Computed values

BiLaRb2S2Te2 in P2/m, No. 10 by CAM-B3LYP (remark: doubtful: the cell and its end members may not have kept one structure) -> mixing energy relative to Rb2LaBiTe4 and Rb2LaBiS4 in the P2/m structure 37.22 meV per atom